Computed values

When amorphous Al76Si24 oxynitride with 37% N is calculated with r2SCAN+rVV10 (remark: a learned potential made the glass; this method failed its lab check; its conductivities tend to be low), the Allen-Feldman thermal conductivity (100 K) is 0.542 W/(m K), the Allen-Feldman thermal conductivity (150 K) is 0.868 W/(m K), the Allen-Feldman thermal conductivity (200 K) is 1.12 W/(m K), the Allen-Feldman thermal conductivity (250 K) is 1.30 W/(m K), the Allen-Feldman thermal conductivity (400 K) is 1.62 W/(m K) and the Allen-Feldman thermal conductivity (500 K) is 1.72 W/(m K). When amorphous Hf83Lu12Al5 oxynitride with 50% N is calculated with r2SCAN+rVV10 (remark: a learned potential made the glass; this method failed its lab check; its conductivities tend to be low), the Allen-Feldman thermal conductivity (600 K) is 0.922 W/(m K). When amorphous Hf0.64Sr0.36O1.64 is calculated with r2SCAN+rVV10 (remark: a learned potential made the glass; this method failed its lab check; its conductivities tend to be low), the Allen-Feldman thermal conductivity (600 K) is 0.792 W/(m K). We ran r2SCAN+rVV10 on amorphous Zr0.91La0.09O1.955 (remark: a learned potential made the glass; this method failed its lab check; its conductivities tend to be low) and found that its Allen-Feldman thermal conductivity (100 K) is 0.488 W/(m K), its Allen-Feldman thermal conductivity (150 K) is 0.697 W/(m K), its Allen-Feldman thermal conductivity (200 K) is 0.844 W/(m K), its Allen-Feldman thermal conductivity (250 K) is 0.946 W/(m K), its Allen-Feldman thermal conductivity (400 K) is 1.10 W/(m K) and its Allen-Feldman thermal conductivity (500 K) is 1.15 W/(m K). When amorphous As22Ge39Te39 is calculated with r2SCAN+rVV10 (remark: a learned potential made the glass; this method failed its lab check; its conductivities tend to be low), the Allen-Feldman thermal conductivity (600 K) is 0.163 W/(m K). When amorphous Al55Hf45 oxide is calculated with r2SCAN+rVV10 (remark: a learned potential made the glass; this method failed its lab check; its conductivities tend to be low), the Allen-Feldman thermal conductivity (100 K) is 0.376 W/(m K), the Allen-Feldman thermal conductivity (150 K) is 0.565 W/(m K), the Allen-Feldman thermal conductivity (200 K) is 0.717 W/(m K), the Allen-Feldman thermal conductivity (250 K) is 0.832 W/(m K), the Allen-Feldman thermal conductivity (400 K) is 1.03 W/(m K) and the Allen-Feldman thermal conductivity (500 K) is 1.09 W/(m K). When amorphous As45S34Se21 is calculated with r2SCAN+rVV10 (remark: a learned potential made the glass; this method failed its lab check; its conductivities tend to be low), the Allen-Feldman thermal conductivity (600 K) is 0.155 W/(m K). We ran r2SCAN+rVV10 on amorphous In36Zn36Ge28 oxide (remark: a learned potential made the glass; this method failed its lab check; its conductivities tend to be low) and found that its Allen-Feldman thermal conductivity (600 K) is 0.805 W/(m K). When amorphous In0.94Zn0.06O1.47 is calculated with r2SCAN+rVV10 (remark: a learned potential made the glass; this method failed its lab check; its conductivities tend to be low), the Allen-Feldman thermal conductivity (600 K) is 0.901 W/(m K). When amorphous N0.36C0.35Si0.29 (2.783 g/cm3) is calculated with r2SCAN+rVV10 (remark: a learned potential made the glass; this method failed its lab check; its conductivities tend to be low), the Allen-Feldman thermal conductivity (600 K) is 1.67 W/(m K). We ran r2SCAN+rVV10 on amorphous N17O9Si74 (2.383 g/cm3) (remark: a learned potential made the glass; this method failed its lab check; its conductivities tend to be low) and found that its Allen-Feldman thermal conductivity (100 K) is 0.414 W/(m K), its Allen-Feldman thermal conductivity (150 K) is 0.567 W/(m K), its Allen-Feldman thermal conductivity (200 K) is 0.659 W/(m K), its Allen-Feldman thermal conductivity (250 K) is 0.715 W/(m K), its Allen-Feldman thermal conductivity (400 K) is 0.792 W/(m K) and its Allen-Feldman thermal conductivity (500 K) is 0.813 W/(m K). We ran r2SCAN+rVV10 on amorphous Ge27Sb18Te55 (remark: a learned potential made the glass; this method failed its lab check; its conductivities tend to be low) and found that its Allen-Feldman thermal conductivity (100 K) is 0.147 W/(m K), its Allen-Feldman thermal conductivity (150 K) is 0.153 W/(m K), its Allen-Feldman thermal conductivity (200 K) is 0.155 W/(m K), its Allen-Feldman thermal conductivity (250 K) is 0.156 W/(m K), its Allen-Feldman thermal conductivity (400 K) is 0.158 W/(m K) and its Allen-Feldman thermal conductivity (500 K) is 0.158 W/(m K). We ran r2SCAN+rVV10 on amorphous Ge28Se21Sn6Te45 (remark: a learned potential made the glass; this method failed its lab check; its conductivities tend to be low) and found that its Allen-Feldman thermal conductivity (100 K) is 0.130 W/(m K), its Allen-Feldman thermal conductivity (150 K) is 0.135 W/(m K), its Allen-Feldman thermal conductivity (200 K) is 0.137 W/(m K), its Allen-Feldman thermal conductivity (250 K) is 0.138 W/(m K), its Allen-Feldman thermal conductivity (400 K) is 0.139 W/(m K) and its Allen-Feldman thermal conductivity (500 K) is 0.140 W/(m K). We ran r2SCAN+rVV10 on amorphous Zn0.6Ge0.2W0.2O1.6 (remark: a learned potential made the glass; this method failed its lab check; its conductivities tend to be low) and found that its Allen-Feldman thermal conductivity (600 K) is 0.710 W/(m K). When amorphous Se60Si25Te15 is calculated with r2SCAN+rVV10 (remark: a learned potential made the glass; this method failed its lab check; its conductivities tend to be low), the Allen-Feldman thermal conductivity (600 K) is 0.140 W/(m K). When amorphous Si0.4La0.37Al0.23O1.7 is calculated with r2SCAN+rVV10 (remark: a learned potential made the glass; this method failed its lab check; its conductivities tend to be low), the Allen-Feldman thermal conductivity (600 K) is 0.793 W/(m K). We ran r2SCAN+rVV10 on amorphous Ga0.95In0.05O1.5 (remark: a learned potential made the glass; this method failed its lab check; its conductivities tend to be low) and found that its Allen-Feldman thermal conductivity (100 K) is 0.486 W/(m K), its Allen-Feldman thermal conductivity (150 K) is 0.652 W/(m K), its Allen-Feldman thermal conductivity (200 K) is 0.763 W/(m K), its Allen-Feldman thermal conductivity (250 K) is 0.839 W/(m K), its Allen-Feldman thermal conductivity (400 K) is 0.960 W/(m K) and its Allen-Feldman thermal conductivity (500 K) is 0.998 W/(m K). When amorphous Si0.51Ti0.25La0.18Zr0.06O1.91 is calculated with r2SCAN+rVV10 (remark: a learned potential made the glass; this method failed its lab check; its conductivities tend to be low), the Allen-Feldman thermal conductivity (100 K) is 0.387 W/(m K), the Allen-Feldman thermal conductivity (150 K) is 0.534 W/(m K), the Allen-Feldman thermal conductivity (200 K) is 0.638 W/(m K), the Allen-Feldman thermal conductivity (250 K) is 0.713 W/(m K), the Allen-Feldman thermal conductivity (400 K) is 0.844 W/(m K) and the Allen-Feldman thermal conductivity (500 K) is 0.890 W/(m K). We ran r2SCAN+rVV10 on amorphous AlYOxNy (Al:Y = 53:47, O:N = 65:35) (remark: a learned potential made the glass; this method failed its lab check; its conductivities tend to be low) and found that its Allen-Feldman thermal conductivity (600 K) is 1.09 W/(m K). When amorphous H14N8O10Si68 (2.371 g/cm3) is calculated with r2SCAN+rVV10 (remark: a learned potential made the glass; this method failed its lab check; its conductivities tend to be low), the Allen-Feldman thermal conductivity (600 K) is 0.699 W/(m K). When amorphous Al0.54K0.25Si0.16Sr0.05O1.305 is calculated with r2SCAN+rVV10 (remark: a learned potential made the glass; this method failed its lab check; its conductivities tend to be low), the Allen-Feldman thermal conductivity (600 K) is 0.887 W/(m K). We ran r2SCAN+rVV10 on amorphous In91Sn9 oxide (remark: a learned potential made the glass; this method failed its lab check; its conductivities tend to be low) and found that its Allen-Feldman thermal conductivity (600 K) is 0.923 W/(m K). We ran r2SCAN+rVV10 on amorphous Zr-doped TiO2 (15 cation % Zr) (remark: a learned potential made the glass; this method failed its lab check; its conductivities tend to be low) and found that its Allen-Feldman thermal conductivity (600 K) is 1.42 W/(m K). When amorphous Hf77Si23 oxynitride with 29% N is calculated with r2SCAN+rVV10 (remark: a learned potential made the glass; this method failed its lab check; its conductivities tend to be low), the Allen-Feldman thermal conductivity (600 K) is 0.870 W/(m K).